Simulation summary

Crystal, Method, Remark, Electronic dielectric constant, Static dielectric constant (electronic + ionic)
"a-SiAlOxNy (Si:Al = 75:25, O:N = 80:20)", r2SCAN+rVV10, a learned potential made the glass, 2.53, 5.12
a-La0.56Al0.33Zr0.11O1.555, r2SCAN+rVV10, a learned potential made the glass, 3.82, 20.6